{"formula": "Na2TiCrSe4", "sg": "P2/m", "xc": "HSE", "largest spin moment on one atom [μB]": 3.211}
{"formula": "CoNiPdInSb", "sg": "Pmc21", "case": "2/2 SL", "xc": "GGA-PBEsol", "remark": "doubtful", "largest spin moment on one atom [μB]": 0.282}
{"formula": "EuHCl", "sg": "P4/nmm", "xc": "r²SCAN", "largest spin moment on one atom [μB]": 6.577}
{"formula": "CsGdS2", "sg": "R-3m", "xc": "r²SCAN", "largest spin moment on one atom [μB]": 6.766}